Computed values

Within r2SCAN+rVV10, MgHgSe2 [P3m1] is found to have a shortest Mg–Se bond length of 2.58 Å and a shortest Hg–Se bond length of 2.65 Å.
Within r²SCAN, orthorhombic C1 Ca1 O5 Te1 [Pbca] (absolute temperature 300 K) is found to have a frequency below which phonons contribute 50% of κL of 45 1/cm and a frequency below which phonons contribute 90% of κL of 147 1/cm.
Within r²SCAN, tetragonal Ag1 As2 O2 Y2 Zn1 [P-4m2] (absolute temperature 300 K) is found to have a 50% thermal conductivity accumulation frequency at 100 nm grain size of 150 1/cm and a 90% thermal conductivity accumulation frequency at 100 nm grain size of 463 1/cm.
NiGeF6 [R-3] was studied in r2SCAN+U and HSE06, where its total (electronic + ionic) dielectric constant equals 4.9.